{"compound": "amorphous In-Zn oxide (In:Zn = 1:2)", "system": "Zn atom (bonded to 4 O; to 5 O without the defect; 3.47 Å from the defect) at interstitial H (charge -1; as a hydroxyl; nearest metals Zn at 2.3 Å, Zn at 2.4 Å, In at 2.8 Å, Zn at 3.0 Å and In at 3.0 Å)", "method": "DFT-r2SCAN", "remark": "such values missed their lab check; a learned potential made the glass; it may ionize in a larger cell; metals trap two of the electrons, and in HSE06 such forms are almost never as stable as charge +1; the sign means little, as η is near 1", "quadrupole coupling C_Q of ⁶⁷Zn [MHz]": 20.7, "field-gradient asymmetry η": 0.92}